SnZrS4 (space group C2/c, no. 15) by rev-vdW-DF2 → harmonic mean of the directional hole effective masses 0.644 m_0
ZrBi3AgNa2S8 (space group C2/m, no. 12) by mBEEF → harmonic mean of the directional hole effective masses 0.358 m_0
La5Lu3Si8O28 (space group P1) by r²SCAN+D3(BJ)-ATM → harmonic mean of the directional hole effective masses 4.996 m_0
LaLuO2Bi2S4 (space group Imma, no. 74) by r²SCAN+D3(BJ) → harmonic mean of the directional hole effective masses 0.171 m_0, mixing energy relative to LuOBiS2 and LaOBiS2 in the P4/nmm structure 4.231 meV/atom
Cd3CaO2S2 (space group Pmm2, no. 25) by r²SCAN → harmonic mean of the directional hole effective masses 0.774 m_0
ordered Rb0.4Na0.6Br (space group C2/m, no. 12) by PBEsol → harmonic mean of the directional hole effective masses 1.245 m_0, G_VRH 8.50 GPa, polycrystalline Young's modulus (Hill) 21.82 GPa, VRH Poisson's ratio 0.283, polycrystalline longitudinal sound velocity 2.905 km s⁻¹
BiAuRb2Cs3Sb (space group R3m, no. 160) by LDA → harmonic mean of the directional hole effective masses 0.762 m_0
Ga2MgTe4 (space group C2, no. 5) by PBEsol → harmonic mean of the directional hole effective masses 0.274 m_0